Calculated properties

Task: estimate the HSE06 ΔSCF on r²SCAN geometries result for a Zn atom (with a share of the trapped electrons; neighbours O at 1.95, 1.99 and 2.11 Å; nearest metal Zn at 2.52 Å; 2.46 Å from the defect) at an O vacancy holding one H (charge -1; as H on metal; the missing O was bonded to 1 Ga and 3 Zn; nearest metals Zn at 2.0 Å, Ga at 2.2 Å, Zn at 2.5 Å, Zn at 2.5 Å and Zn at 2.7 Å) in InGaZnO₄ (amorphous, low density, 5.53 g/cm³) (remark: not checked against measurements; a learned potential made the glass; it may ionize in a larger cell; metals trap two of the electrons, and in HSE06 such forms are almost never as stable as charge +1; without the cell's charged background, about 0.2 eV higher per unit of positive charge).
Answer: Zn 2p core-level shift (CLS) from the mean Zn binding energy in the pristine film -0.76 eV

Q: What does r²SCAN+rVV10 give for the reaction O-H* + RuCpEt(CO)2 → O-RuEt(CO)2* + CpH (RuCpEt(CO)2 = dicarbonyl(cyclopentadienyl)(ethyl)ruthenium) on amorphous HfO₂ with 6.7×10¹⁴ OH/cm² (1.19 nm² surface unit cell) (remark: not checked against measurements; one patch of a glass that a learned potential made)?
A: The ΔEr for forming the adsorbed products from the non-interacting reactants is -0.36 eV, the overall reaction energy, separated reactants to separated products is 0.29 eV, the reaction energy between isolated reactants and isolated products, surface annealed is 0.12 eV and the energy required to desorb the gaseous product is 0.65 eV.

Q: What does r²SCAN give for Zr on Si's site in beta-Si3N4 (space group P63/m) (charge 0) (remark: such values missed their lab check; the frozen core may make Si's shifts 10 to 20% too large)?
A: The silicon 2p initial-state chemical shift in binding energy, referenced to the perfect lattice and averaged over the 2 atoms in the lower-valued of 2 distinct sets lying 3.0 Å from the centre of the defect is -0.19 eV, the Si 2p BE(defective) − BE(pristine), initial state only, single atom, higher-valued of 2 kinds of site at 3.0 Å from the defect centre is -0.05 eV, the initial-state chemical shift of the Si 2p binding energy with respect to the defect-free host, averaged over 2 atoms located 3.1 Å from the center of the defect is -0.09 eV, the initial-state Si 2p core-level binding-energy shift relative to the perfect crystal (single atom 3.2 Å from the defect center, lower value of the 2 inequivalent sites at that distance) is -0.22 eV, the initial-state ΔEB(Si 2p) w.r.t. perfect crystal (avg. of 2 atoms at r = 3.2 Å from defect center, higher-valued of 2 site types at this r) is -0.10 eV and the Si 2p EB(defective) − EB(pristine) in the initial-state picture for an atom 3.7 Å from the defect centre is 0.20 eV.

Task: estimate the r²SCAN+rVV10 result for the band of the bend of CH bonded to two C and Ru (mixed with the Si-O stretch of OH bonded to Ru and Si; the 5th highest in wavenumber of 5 such; 7 modes per cell) at the reacting site after the step O-H* + RuCp2 → O-Ru(C5H5)* + CpH on α-cristobalite SiO2(101) with 4.9 single silanols per nm² (1.6 nm² cell) (remark: the product may have lower forms).
Answer: fraction of the band's vibrational character from the assigned motion 69 %

Task: estimate the vdW-DF2 result for SiH3(NiPr2) adsorbed on Mo(110), with half a layer of O in threefold hollows (2×1) (coverage 0.89 per nm², intact) (remark: at best metastable, as a reacted form is lower in r2SCAN+rVV10).
Answer: shortest bond from adsorbate H to surface Mo 2.05 Å

Task: estimate the r²SCAN+rVV10 result for the reaction GaMe3 → GaMe2* + Me* (dissociative adsorption) on bare Ru(0001) surface (surface cell area 1.01 nm²) (remark: this method missed its lab check on barriers; no saddle was found).
Answer: reaction barrier referenced to the starting point of the path 0.00 eV

Task: estimate the DD-r²SCAN result for a substitutional Sc impurity in Si (total magnetization (μB): 0 for q = +1, 1 for q = 0, metastable minimum for q = +1) (remark: one charge would lose its carrier to a band; from an extrapolated curve; such values missed their lab check).
Answer: energy released on relaxing charge state +1 from the equilibrium geometry of charge state 0 to its own 0.25 eV and Huang–Rhys factor in charge state +1, starting from the geometry of charge state 0 20

Q: What does RPBE//rev-vdW-DF2 give for CHOH* → COH* + H* on the Ni/Si-terminated NiSi(010) surface (lattice parameters b < a < c) (remark: not checked against measurements)?
A: The ΔE of reaction with adsorbates at infinite separation is 0.26 eV.